Calculations on P(O) (site 2 of 4) in ScTaO₄ (#31) (site fraction 1/16) with r²SCAN (remark: doubtful) yield a change in cell volume per atom of -3.089 %. Calculations on a vanadium dopant on a Cu site in CuSiO₃ (#51) (25% V doping) with r2SCAN+D3(BJ) (remark: not the ground state; doubtful) yield a change in cell volume per atom of 1.847 %. Calculations on B substituting for O in LaCr4Cu3O12 (Im-3) (1 in 24) with r²SCAN (remark: doubtful) yield a change in cell volume per atom of 3.039 %. With HSE06, we obtain for Ti(Se) in TeSeO₄ (#9) (site fraction 1/4) (remark: doubtful: two programs disagree under PBEsol) a change in cell volume per atom of -0.733 %. Calculations on Se(Br) (site 1 of 3) in CsInBr₃ (#2) (site fraction 1/18) with PBEsol yield a change in cell volume per atom of 0.948 %. Calculations on Ge(Al) (site 1 of 3) in InAl₅ (#123) (site fraction 1/20) with r²SCAN yield a change in cell volume per atom of 0.322 %. Calculations on Cl substituting for F (site 1 of 2) in NaCoF3 (Cmcm) (1 in 18) with HSE06 (remark: doubtful: the run may have ended in a false, metastable or unconverged electronic or spin state) yield a change in cell volume per atom of 5.108 %. With r²SCAN, we obtain for Zr(Ga) in β-CoGa (site fraction 1/16) (remark: doubtful: the cells may be in different spin or electronic states, so their differences needn't come from the stated change) a change in cell volume per atom of 3.383 %. Calculations on H(N) in pyrite-type PdN₂ (site fraction 1/32) with r²SCAN (remark: doubtful: the k-mesh, or the interpolation on it, may be too coarse) yield a change in cell volume per atom of -1.119 %. Calculations on Cd(Au) (next to 8 Au, 3 In and 1 Pd) in PdAu₃In₂ (#12) (site fraction 1/18) with r²SCAN yield a change in cell volume per atom of 0.193 %. With r²SCAN, we obtain for B(N) (next to 3 Hf and 3 Zr) in Hf₂Zr₂VN₅ (#166) (site fraction 1/20) (remark: doubtful) a change in cell volume per atom of 2.556 %. With r²SCAN, we obtain for Hg(Li) (9-fold site) in hexagonal Li₃Sb (16.7% Hg doping) (remark: doubtful) a change in cell volume per atom of 2.365 %.